First-principles data

When BAl4As4Sb (space group No. 44) is calculated with LDA, the calculated electronic band gap is 0.44 eV.